r2SCAN+U run on Fe2V2O7 (space group No. 43) finished: E_form = -2.08 eV atom⁻¹
r2SCAN+rVV10 run on ZnGaSi2P4 (space group No. 5) finished: E_form = -0.28 eV atom⁻¹